Simulation summary

The reaction aniline → NHPh* + H* (by N-H scission, opening one of the surface's Si-O bonds) on α-cristobalite SiO$_{2}$(101) slab terminated with OCH$_{3}$ at 4.9 groups/nm² (10 Pa gas pressure, 1.63 nm² cell) was studied in transition-state theory on r2SCAN+rVV10 (remark: this method missed its lab check on sticking probabilities; the product can fall back, so it assumes a further step that takes 1 s; with estimated vibrations), where its lg(r$_{net}$ / s⁻¹) per site, competing pathways excluded, T = 150 °C equals -25.2, its lg(r$_{net}$ / s⁻¹) per site, competing pathways excluded, T = 250 °C equals -23.4, its lg(r$_{net}$ / s⁻¹) per site, competing pathways excluded, T = 350 °C equals -22.1 and its lg(r$_{net}$ / s⁻¹) per site, competing pathways excluded, T = 450 °C equals -21.1.